With HSEsol, we obtain for orthorhombic Ba2 Bi1 Sb1 Zn1 [Cmc21] (remark: doubtful: it includes the strain energy of another functional's geometry) an enthalpy of mixing ΔH_mix from the Cmc21 end members Ba2ZnBi2 and Ba2ZnSb2 of -0.343 meV per atom.
With PBEsol, we obtain for Ba4Zn2BiSb3 [Cm] an enthalpy of mixing ΔH_mix from the Cmc21 end members Ba2ZnBi2 and Ba2ZnSb2 of 0.031 meV per atom.